DFT results

Compound & Symmetry & Case & Functional & Lowering of the step energy by relaxation (per period) [meV] & Number of missing neighbours per period (within 2.94 Å, beyond the terraces') & Step period [Å] & Step height [Å] \\
\hline
Co & Fm$\bar{3}$m, cubic & type-B ledge (close-packed, with a triangular microfacet as its riser) on the (111)-oriented surface, no reconstruction, monolayer-high, from the (221) vicinal surface with 7.1 Å wide terraces & GGA-PBEsol & 34 & 2 & 2.45 & 2.00 \\